DFT results

Calculations on the (001) surface of NbPS (Immm) (11.9 Å film) with DFT-PBE yield a surface energy σ of 1.24 J m⁻².

With DFT-PBEsol, we obtain for a neutral missing zinc atom in ZnBe3O4 (No. 121) (+0.5% biaxial strain in the (001) plane, 32-atom supercell) a total spin moment ms of the cell of 1.999 μ_B and a largest local magnetic moment (spin contribution) of 0.394 μ_B.